P21/c ZrO2 co-doped with 3.12% Ta on the cation sublattice and 1.56% N on the anion sublattice (stress-free, one quasi-random Zr31TaO63N cell) was studied in r2SCAN+rVV10, where its effective coordination number of N equals 3.6 and its average bond length l_av of N equals 2.127 Å.
Within r2SCAN meta-GGA, an O atom (bonded to 1 Ga and 3 Zn; 2.98 Å from the defect) at interstitial H (charge -1; as H on metal; nearest metals Zn at 1.7 Å, In at 1.8 Å, Zn at 2.9 Å, Ga at 3.2 Å and In at 3.4 Å) in a-InGaZnO4 cooled at a rate of 270 × 10¹² K/s (remark: not checked against measurements; a learned potential made the glass; usually not the lowest form at this charge; includes a lasting rearrangement of the glass; without the cell's charged background, about 0.2 eV higher per unit of positive charge; with the core hole its sign may differ) is found to have an initial-state contribution to the O 1s binding energy shift from the average over O atoms in the defect-free film of 0.51 eV and a change in the atom's initial-state O 1s binding energy on introducing the defect of 0.28 eV.
Within RPBE//rev-vdW-DF2, Ru(10-15) with adsorbed CH3CH(CH3)CH2CH(CH3)CH3 (remark: the same calculation in rev-vdW-DF2 missed its lab check) is found to have a ΔE_ads (negative for stable adsorption) of 0.29 eV and a formation energy with CH4(g) and H2(g) as reference states of 5.10 eV.
Within binary-encounter-Bethe (BEB) theory on Hartree-Fock orbitals with an ωB97M-V threshold, gaseous aniline (remark: not checked against measurements) is found to have a total cross section for ionization by electron impact at 8 eV of 0.0171 Å², a total cross section for ionization by electron impact at 10 eV of 0.630 Å², a total cross section for ionization by electron impact at 12 eV of 1.42 Å², a total cross section for ionization by electron impact at 15 eV of 2.83 Å², a total cross section for ionization by electron impact at 20 eV of 5.72 Å² and a total cross section for ionization by electron impact at 30 eV of 10.3 Å².
Within r2SCAN+rVV10, F-covered Ge(100) at 9.4 F atoms/nm², starting from the clean p(2×2) buckled-dimer surface (1.28 nm² cell) (remark: a rebuilt layer, which a real surface needn't reach) is found to have a mean net atomic charge (Bader) of added F with 1 Ge neighbors of -0.68 e and a mean bonded F-Ge interatomic distance, added F attached to 1 Ge of 1.719 Å.
Within PBEsol on rescaled r2SCAN geometries, an interstitial nitrogen atom (N_i) in AlTi [P4/mmm] (most stable site, N next to 2 Al and 4 Ti, N taken from NH3 with release of H2) (remark: not checked against measurements; run without spin, though r2SCAN would give the crystal moments) is found to have a heat of solution without zero-point correction of -1.29 eV and an energy of solution corrected for zero-point vibrations using r2SCAN frequencies of -1.70 eV.
isolated Ni atom on a suspended pristine 1T-HfSe2 monolayer was studied in RPBE on r2SCAN+rVV10 geometries (remark: the same calculation in r2SCAN+rVV10 missed its lab check; may not be converged), where its E_TS − E_free atom for penetration through the sheet equals -1.81 eV.
Within DFT (PBEsol), H segregated at the Σ3 (112)[1-10] symmetric tilt grain boundary in fcc Cu (one solute atom per 0.63 nm²) (remark: only its sign in r2SCAN was checked against measurements) is found to have a Rice-Wang change in work of separation per solute atom, solute at its most stable site on either fracture surface (negative if embrittling) of -0.65 eV.
Within B3LYP-D4/C-PCM, the first transition state in the aqueous cleavage of the Si-O bond of SiH(OH)2-OSiH3 (a cluster model of hydrogen silsesquioxane) by H3PO4 (3 further explicit waters, etchant at 1 mol/L, associative path; at this point: Si-O forms) is found to have a length of the Si–O bond to the leaving group of 1.637 Å, a modulus of the imaginary frequency ω_i of 119 cm⁻¹, a length of the forming Si–O bond of 2.215 Å and an entering group–reaction centre–leaving group angle of 81 deg.
Substitutional sulfur (S_Si) in Si (charge +1, spin 1/2, about C3v symmetry, nucleus: Si with 4 Si at 2.36 to 2.37 Å, 8.06 Å from the atom with the most spin, mean of 3 alike) was studied in PBEsol on HSE06 geometries, where its atomic spin population (Voronoi partitioning) equals 0.005 electrons.
the reaction CH3C(O)OOH + SiHF(SiH3)2 → CH3COOH + SiF(OH)(SiH3)2 in aqueous solution (undissociated molecules at 1 mol/L in pure water, no explicit solvent) was studied in ωB97M-V/C-PCM//B3LYP-D4 (remark: checked against only a few measurements), where its Δ_rG(25 °C) equals -431.6 kJ/mol.
A Zn atom (neighbours O at 1.89, 1.94 and 2.02 Å; nearest metal In at 3.04 Å; 1.84 Å from the defect) at an O vacancy (charge +1; the missing O was bonded to 2 In and 2 Zn; nearest metals Zn at 1.8 Å, In at 2.2 Å, In at 2.5 Å, Zn at 2.6 Å and Ga at 3.3 Å) in amorphous multicomponent oxide with In, Ga and Zn cations in a mole ratio of 1:1:2 was studied in LAK on r2SCAN geometries (remark: not checked against measurements; a learned potential made the glass; the isotropic part lacks core polarization; this form is never the stable one in HSE06), where its Fermi contact term a_iso for ⁶⁷Zn equals 126 MHz, its smallest-magnitude ⁶⁷Zn A-tensor principal component equals 115 MHz, its principal ⁶⁷Zn HFCC (middle in magnitude) equals 120 MHz and its zinc-67 principal hyperfine parameter A of largest magnitude equals 142 MHz.
Within transition-state theory on rev-vdW-DF2//r2SCAN+rVV10, the reaction C2H3O2* + H2O → AcOH + OH* at a full inhibitor layer of acetic acid (bound by AcOH + OH* → C2H3O2* + H2O; 5.6 per nm²) on Cu2O(100) with a bridging OH density of 5.6 nm⁻², as a model of the native oxide on Cu (1.43 nm² cell, gas at 10 Pa) (remark: r2SCAN+rVV10 missed its lab check on layers' densities and losses; the reference surface relaxed to a lower form) is found to have an activation energy from the local Arrhenius slope for gaseous product desorption at 250 °C of 0.61 eV and a base-10 logarithm of the product desorption rate constant in s⁻¹ at 250 °C of 11.9.
the aqueous cleavage of the Ga-N bond of [Ga(OH)3-NH2]⁻ (a cluster model of GaN in an alkali) by acid hydrolysis with H3O⁺ (3 further explicit waters, etchant at 1 mol/L, hydrolysis) was studied in LC-ωPBE-D3(BJ)/SMD//B3LYP-D4 (remark: this method missed its lab check; the change with temperature is unreliable; the metal has fewer neighbors than in many solids, so may react far more easily than its film; the metal may hold too few waters; ωB97M-V's barriers on metals are below measured ones), where its log10 of the pseudo-first-order Eyring rate constant per bond in s⁻¹ at 80 °C and 1 mol/L etchant equals 6.5 and its log10 of the pseudo-first-order Eyring rate constant per bond in s⁻¹ at 160 °C and 1 mol/L etchant equals 7.7.
the gas-phase oxidative addition Ru(PhEt) + SiH2Cl2 → RuH(SiHCl2)(PhEt) (PhEt: ethylbenzene) was studied in PBE0-D3(BJ)//ωB97X-D3(BJ) (ωB97X-V for some structures) (remark: the same calculation in ωB97M-V missed its lab check on transition metals' reaction enthalpies), where its reaction enthalpy ΔH_r (298 K) equals -256.0 kJ/mol.
A suspended (001)-oriented film, 1.19 nm in thickness, of PtSi [Pnma] (16 atomic layers, both faces Si-terminated and cut 0.66 Å above the next Pt layer, 300 K, current along [010]) was studied in r2SCAN meta-GGA (remark: not checked against measurements), where its width-normalised ballistic conductance for a chemical potential shift of -0.2 eV equals 7.89 G₀/nm, its width-normalised ballistic conductance for a chemical potential shift of -0.1 eV equals 7.52 G₀/nm, its width-normalised ballistic conductance for a chemical potential shift of +0.1 eV equals 6.94 G₀/nm and its width-normalised ballistic conductance for a chemical potential shift of +0.2 eV equals 7.55 G₀/nm.